First-principles data

Crystal	Space group	System	Method	Remark	Result
Pt3Sn(111)/nickel disilicide (110)	-	-	r²SCAN+rVV10	this method failed its lab check	contact angle 0 degrees
Mg3PdAu	Cmcm	-	r²SCAN	-	field gradient Vzz (Au) -4.70 ×10²¹ V/m²; field gradient's asymmetry (Au) 0.06
BaCa3Si10O6N12	P1	-	r²SCAN	signs depend on the cell's orientation	second-harmonic coefficient (d12) -0.44 pm/V
ordered SnTe0.2S0.8	C2/m	holes	HSE06+SOC	-	highest power factor over relaxation time (with a coefficient of at least 100 microvolt per K, 900 K) 38 ×10¹⁰ W/(m K² s)
FeNi5Al4	P4/mmm	-	r²SCAN+SOC	-	magnetic anisotropy constant -0.24 MJ/m³; magnetic anisotropy energy -0.18 meV per magnetic atom
SrAu2Al	Pnma	-	r²SCAN	-	field gradient Vzz (Au) 28.3 ×10²¹ V/m²; field gradient's asymmetry (Au) 0.96
FeCoPt2	P4/mmm	-	r²SCAN+SOC	-	magnetic anisotropy constant 10.7 MJ/m³; magnetic anisotropy energy 1.8 meV per magnetic atom; magnetic anisotropy field 21 T; magnetic hardness parameter 2.86; bound on the energy product 326 kJ/m³
Sr2GaNbO6	I4/m	Nb-on-Ga antisite (NbGa), in the growth that favours it most	r²SCAN with HSE06 band edges	further charges may be stable	formation energy with Fermi level in mid gap -1.79 eV
Fe2CoIr5	I4/mmm	-	r²SCAN+SOC	-	orbital moments (spins along c, Co) 0.070 μB; orbital moments (spins along a, Co) 0.061 μB
CrRh2Pd	P4/mmm	-	r²SCAN+SOC	-	orbital moments (spins along c, Cr) 0.004 μB; orbital moments (spins along a, Cr) 0.018 μB
Sr4SbNTe	Cmcm	-	r²SCAN+SOC	The undoped crystal's own electrons and holes change the coefficient by 10 μV/K or more up to 10¹⁹ per cm³ at 900 K, and the second set's often at heavier doping and lower temperature too. Those values hang on the gap, and on giving electrons and holes the same relaxation time. r2SCAN usually makes a gap too narrow. HSE06 gives these bands a gap of 1.09 eV	undoped Seebeck coefficient (c, 300 K) -312 μV/K
Li4MnFeO6	C2	-	r²SCAN+SOC	-	magnetic anisotropy constant 0.017 MJ/m³; magnetic anisotropy energy 0.0053 meV per magnetic atom
Ba2Zn3Si4	C2/m	-	r²SCAN	-	universal anisotropy index 0.45
La4SbN2	Cmcm	-	r²SCAN	-	volume 25 Å³/atom
lithium hafnate	C2/c	Mn substituting for Hf (MnHf), in the growth that favours it most	r²SCAN with HSE06 band edges	further charges may be stable	formation energy with Fermi level in mid gap 0.51 eV
SrMg3Ir2	P6/mmm	Ir-193 Moessbauer spectrometry	r²SCAN	-	quadrupole splitting (Ir) -2.56 mm/s; field gradient Vzz (Ir) -16.0 ×10²¹ V/m²; field gradient's asymmetry (Ir) 0.50